FeNb4Si (space group P4/mcc) by PBEsol → computed bandgap 0.00 eV
S2SeZn3 (space group Imm2), (100) face, 3.9 Å film by MACE-MPA-0 (machine-learned potential) → surface formation energy 0.29 J m⁻²
AgCuMg (space group Imma) by LDA → average distance from Ag to its 6 nearest neighbors 2.599 Å
W3MoN4 (space group P3m1), neutral B interstitial, 32-atom cell, from the pure elements by PBE → E_form 0.61 eV
ordered Sn0.5Ge0.5O2 (space group Cmmm), (100) face, 12.9 Å film by HSE06 → computed bandgap 2.22 eV
ordered Mg0.5Zn0.5O (space group Pmc2_1) by MACE-MPA-0 (machine-learned potential) → cell volume per atom 12.2 A^3/atom
ordered SnS1.5Te0.5 (space group P3m1), neutral S-site vacancy (site 1 of 3), 24-atom cell, from the pure elements by PBE+D3(BJ) → E_form 1.81 eV
CeFeNiSi (space group Cmcm), (001) face, 8.0 Å film by PBE (remark: doubtful) → nearest-neighbor distance averaged over all atoms 2.402 Å, slab thickness between the outermost nuclei 6.275 Å, minimum interatomic distance 2.259 Å
N2SrZn2 (space group P2/m), (110) face, 7.6 Å film by r2SCAN+D3(BJ) → electronic DOS in a window of about ±0.2 eV centered on the Fermi energy 0.126 states/eV per atom
SSeTi (space group P-3m1), neutral Se-site vacancy, 24-atom cell, from the pure elements by PBE+D3(BJ) → E_form 2.90 eV
Ge2TaTi (space group Amm2), (010) face, 6.0 Å film by PBE (remark: doubtful: it includes the strain energy of another functional's geometry) → surface formation energy 1.64 J m⁻²
Mg4ZnO5 (space group R-3m), neutral Mg vacancy (site 1 of 2), 40-atom cell, from the pure elements by LDA (remark: doubtful: it includes the strain energy of another functional's geometry) → E_form 8.64 eV
SnSiO4 (space group P-421m), neutral Si vacancy, 24-atom cell by PBE → net spin magnetic moment per cell 3.969 μ_B, maximum atom-resolved spin moment 0.515 μ_B
half-Heusler PtSnZr by HSE06 → computed bandgap 1.31 eV
orthorhombic ruthenium diboride, Pd incorporated on the Ru sublattice, 1 in 16 by PBEsol → ΔE_sub 2.24 eV
ordered Sn0.5Ge0.5 (space group Imm2), Al incorporated on the Sn sublattice (site 5 of 5), 1 in 15 by r2SCAN → electronic DOS in a window of about ±0.4 eV centered on the Fermi energy 0.112 states/eV per atom
PbS2Sn (space group C2/m) by r2SCAN+rVV10 → computed bandgap 0.00 eV [measured: PbS2Sn (Pnma): optical gap 1.05 eV]
B2 NiAl (space group Pm-3m), (110) surface, 16.2 Å film by optB86b-vdW (remark: doubtful: it includes the strain energy of another functional's geometry) → surface formation energy 1.83 J m⁻²
MnP-type platinum silicide, (100) face, 11.2 Å film by PBE → electronic DOS in a window of about ±0.2 eV centered on the Fermi energy 0.281 states/eV per atom
Sr2GaTaO6 (space group I4/m), (100) surface, 11.1 Å film by HSE03 → computed bandgap 4.47 eV
Ge7Si4Sn3 (space group I-4m2), neutral Ge-site vacancy (site 1 of 4), 28-atom cell, from the pure elements by PBE (remark: doubtful) → E_form 2.50 eV
Li2NbO6Ta (space group R-3) by PBE → hole effective mass (harmonic mean over directions) 1.838 m0, Hill shear modulus 98.52 GPa, E_Hill 240.4 GPa, C11 264.5 GPa, C12 50.43 GPa
3R-calcium disilicide (space group R-3m), Sb incorporated on the Si sublattice, under -1.2% of biaxial strain in the (0001) plane, 6.25% Sb by PBEsol → electronic DOS in a window of about ±0.4 eV centered on the Fermi energy 0.288 states/eV per atom
AlInO3 (space group R32) by LDA → average electron effective mass 0.27 m0